Compound; Case; Functional; Remark; Dissociation energy at 0 K [eV]
gas-phase dissociation VO(OiPr)3⁺ → VO(OiPr)2⁺ + OiPr; -; ωB97M-V//ωB97X-D3(BJ); not checked against measurements; 2.46
the gas-phase dissociation TiCl3(NHtBu)⁺ → TiCl2(NHtBu) + Cl⁺; -; ωB97M-V//ωB97X-D3(BJ); "not checked against measurements; the ion is at best metastable"; 7.97
removal of one neutral hydrogen atom from TaHCl4⁺ in vacuum to leave TaCl4⁺; -; ωB97M-V//ωB97X-D3(BJ); not checked against measurements; -0.04
the gas-phase dissociation MnOCl⁻ → MnO + Cl⁻; -; ωB97M-V//ωB97X-D3(BJ); not checked against measurements; 2.89
gas-phase fragmentation of the AlH(SH)⁻ anion to H⁻ and neutral Al(SH); -; ωB97M-V//ωB97X-D3(BJ); not checked against measurements; 2.45
gas-phase dissociation tfac⁻ → CH3C(O)CHCO + CF3⁻; parent molecule: the neutral radical of the trifluoroacetylacetonato ligand; ωB97M-V//ωB97X-D3(BJ); not checked against measurements; 2.81
the gas-phase dissociation AlH(OSiH3)⁻ → AlH + SiH3O⁻; -; ωB97M-V//ωB97X-D3(BJ); not checked against measurements; 2.37
gas-phase dissociation ZnEt(NCO)⁺ → Zn(NCO) + C2H5⁺; -; ωB97M-V//ωB97X-D3(BJ); not checked against measurements; 1.43
removal of one neutral fluorine atom from ZrF2(OH)2⁺ in vacuum to leave ZrF(OH)2⁺; -; ωB97M-V//ωB97X-D3(BJ); not checked against measurements; 2.23
gas-phase dissociation SnMe3(OPh)⁺ → SnMe3 + OPh⁺; -; ωB97M-V//ωB97X-D3(BJ); not checked against measurements; 4.22
the gas-phase dissociation SnCl2I⁺ → SnCl2⁺ + I; -; ωB97M-V//ωB97X-D3(BJ); not checked against measurements; 2.33
gas-phase dissociation GeCl3(OiPr)⁻ → GeCl2(OiPr)⁻ + Cl; -; ωB97M-V//ωB97X-D3(BJ); not checked against measurements; 1.92
the gas-phase dissociation SiCl2BrI⁺ → SiCl2I⁺ + Br; -; ωB97M-V//ωB97X-D3(BJ); not checked against measurements; 1.55
gas-phase dissociation TaMeCl4⁺ → TaMeCl3⁺ + Cl; -; ωB97M-V//ωB97X-D3(BJ); not checked against measurements; 1.52
gas-phase dissociation CoCl2(OMe2)⁺ → CoCl(OMe2)⁺ + Cl; -; ωB97M-V//ωB97X-D3(BJ); not checked against measurements; 1.76
the gas-phase dissociation InMeBr⁻ → InMe + Br⁻; -; ωB97M-V//ωB97X-D3(BJ); not checked against measurements; 1.13
gas-phase dissociation HfCp(NH2)⁻ → HfCp⁻ + NH2; -; ωB97M-V//ωB97X-D3(BJ); not checked against measurements; 4.50
the gas-phase dissociation InMe3(C2H4)⁺ → InMe3 + C2H4⁺; -; ωB97M-V//ωB97X-D3(BJ); not checked against measurements; 2.77
[CHF2CH2]⁻ (loose complex) → F⁻ + C2H3F in the gas phase; parent molecule: 2,2-difluoroethyl radical; ωB97M-V//ωB97X-D3(BJ); not checked against measurements; 0.83
the gas-phase dissociation Ir(C2H4)2⁺ → Ir(C2H4) + C2H4⁺; -; ωB97M-V//ωB97X-D3(BJ); "not checked against measurements; a ground state's spin is unsure; the ion may have a lower form"; 4.88
removal of one neutral hydrogen atom from Mo(O)H2⁺ in vacuum to leave Mo(O)H⁺; -; ωB97M-V//ωB97X-D3(BJ); not checked against measurements; 2.51
gas-phase dissociation SiI(OMe)3⁻ → Si(OMe)3 + I⁻; -; ωB97M-V//ωB97X-D3(BJ); "not checked against measurements; the ion is at best metastable"; 0.59
gas-phase dissociation C4F10⁻ (much stretched) → n-C4F9 + F⁻; parent molecule: decafluorobutane; ωB97M-V//ωB97X-D3(BJ); not checked against measurements; 2.01
the gas-phase dissociation InMe(tBu)⁺ → In(tBu)⁺ + CH3; -; ωB97M-V//ωB97X-D3(BJ); not checked against measurements; 1.95